Computed values

Na2BiSbO4(100) slab in No. 5, 14.7 Å film by PBE+D3 -> ionisation energy 5.5 eV
SnSi5 in Imm2, (010) surface, 5.9 Å film, hydrogen-capped by PBE -> ionisation energy 4.4 eV